Ge5Si7 (No. 156), (10-10) biaxial strain, ε = -1.5% / GFN1-xTB (tight binding) / average volume per atom: 22.5 Å3/atom
Ru7Ni3 (No. 38) / DFT-PBE / a-axis lattice constant: 4.249 Å / b-axis length: 2.690 Å / c: 22.74 Å / theoretical density: 11.29 g/cm³ / average nearest-neighbor distance: 2.581 Å / shortest Ni–neighbor distance in the first coordination shell: 2.506 Å
Pb2ZrTiO6 (P4mm) / DFT-PBEsol / energy relative to the Amm2 phase: -11.56 meV per atom
Be3CdS3Se (No. 160), fixed Be3ZnS3Se cell / DFT-PBEsol (remark: without LO-TO splitting) / maximum zone-center phonon frequency (no LO-TO splitting): 663 1/cm
Ba2Pd4PSb3 (No. 99) / DFT-PBE / average volume per atom: 25.0 Å3/atom
zinc-blende cadmium selenide / PET-OMat-S (machine-learned potential) / polycrystalline shear modulus in the Voigt-Reuss-Hill approximation: 15.58 GPa / Hill Young's modulus EH: 41.87 GPa / elastic tensor component C11: 56.81 GPa / elastic tensor component C12: 38.42 GPa / elastic tensor component C44: 22.18 GPa / Poisson's ratio (Voigt–Reuss–Hill average): 0.343; vs lab value: CdSe (F-43m): Young's modulus 53 GPa (film, on GaSb (211)B substrate, nanoindentation); CdSe (P63mc): shear modulus 15.3 GPa, Poisson's ratio 0.37
Pb4Cd2Se4TeS (No. 38) / DFT (LDA) (remark: doubtful) / D(E) averaged from about 0.4 eV below to about 0.4 eV above EF: 0.074 states/eV per atom
TaW (No. 65), uniaxial strain ε = +3% along [100] / DFT-PBEsol / average volume per atom: 16.7 Å3/atom